Simulation summary

crystal; symmetry; system; method; cell volume per atom [Å³ per atom]
ZrHf2CN2; P3m1, #156; +1.5% uniaxial deformation along [11-20]; PBEsol; 12.0